First-principles data

Crystal; Symmetry; System; Method; Remark; Result
C4H8N10O8; P-1; at 3 GPa; TASK; doubtful; hole effective mass (harmonic mean over directions) 4.115 mₑ
TiCdN2; Pna21, orthorhombic; keeping the ZnTiN2 lattice; SG4; -; hole effective mass (harmonic mean over directions) 1.298 mₑ
Cd4Ba2Si3GeO14; Pm, monoclinic; -; r2SCAN; doubtful; hole effective mass (harmonic mean over directions) 3.914 mₑ
BiMgKI6; P312, trigonal; (0001) plane strained biaxially by +0.5%; r2SCAN; doubtful; hole effective mass (harmonic mean over directions) 2.240 mₑ
CSe; Pnma, orthorhombic; -; MS-PBEl; doubtful; hole effective mass (harmonic mean over directions) 6.143 mₑ
CHCl3; P63, hexagonal; under an applied pressure of 8 GPa; TASK; doubtful; hole effective mass (harmonic mean over directions) 2.646 mₑ
A-type Y2O3; P-3m1, trigonal; -2.4% uniaxial deformation along [1-100]; r2SCAN; -; "hole effective mass (harmonic mean over directions) 0.943 mₑ; elastic strain energy 2.555 meV atom⁻¹; tension-positive uniaxial stress -2.577 GPa"
Na4CuI5; R-3m; -; r2SCAN; -; hole effective mass (harmonic mean over directions) 1.615 mₑ
CuK4RbAs2; R-3m, rhombohedral; -; LAK; doubtful; hole effective mass (harmonic mean over directions) 1.190 mₑ
Al2Ga2ZnMgO8; Imm2, orthorhombic; (001) plane strained biaxially by -1.5%; r2SCAN; doubtful; hole effective mass (harmonic mean over directions) 1.677 mₑ
HgB4O7; Cmcm, orthorhombic; -; MS1; -; hole effective mass (harmonic mean over directions) 1.655 mₑ
LiPbSeF; P4/nmm, tetragonal; -; PBEsol; -; "hole effective mass (harmonic mean over directions) 0.770 mₑ; VRH shear modulus G 24.67 GPa; Hill-averaged Young's modulus 64.13 GPa; elastic stiffness c11 96.52 GPa; elastic stiffness c12 36.72 GPa"
C9H5N; P-1, triclinic; (001) plane strained biaxially by +0.75%; AK13; -; hole effective mass (harmonic mean over directions) 5.570 mₑ
C4H5N3O5; P-1, triclinic; under an applied pressure of 3 GPa; HSE06+D3(BJ); doubtful; hole effective mass (harmonic mean over directions) 2.634 mₑ
K2HgGeSe4; I-42m; -; HLE16; doubtful; hole effective mass (harmonic mean over directions) 1.841 mₑ
C4H7I2NS2; Cc; at 10 GPa; mBJ; -; hole effective mass (harmonic mean over directions) 2.074 mₑ
Mg2SnO4; C2/m; -0.75% uniaxial strain along [100]; MVS; doubtful; hole effective mass (harmonic mean over directions) 2.707 mₑ
RbCsH2Cl4; I422, tetragonal; under an applied pressure of 1 GPa; mBJ; doubtful; hole effective mass (harmonic mean over directions) 2.165 mₑ
AuLiH2S2; Pm, monoclinic; under an applied pressure of 3 GPa; r2SCAN; -; hole effective mass (harmonic mean over directions) 0.336 mₑ
BaCu2Se2; Pnma; -; PBEsol; -; "hole effective mass (harmonic mean over directions) 0.295 mₑ; median photon energy hν for optical transitions 3.639 eV"
IrC6N6H3; P-31m, trigonal; -; PBEsol; -; "hole effective mass (harmonic mean over directions) 2.464 mₑ; VRH shear modulus G 24.19 GPa; Hill-averaged Young's modulus 62.95 GPa; elastic stiffness c11 77.81 GPa; elastic stiffness c12 28.76 GPa"
AlScGa2O6; C2/m, monoclinic; -; SCAN; -; hole effective mass (harmonic mean over directions) 1.178 mₑ
Ga3In2As5; Imm2, orthorhombic; -; r2SCAN; -; hole effective mass (harmonic mean over directions) 0.076 mₑ
ZrPb2O4; I4/mmm, tetragonal; -; LAK; doubtful; hole effective mass (harmonic mean over directions) 0.573 mₑ